Computed values

We ran DFT (r2SCAN) on Sc5Ir6In [#71] and found that its density of states at the Fermi level is 0.11 per eV per atom.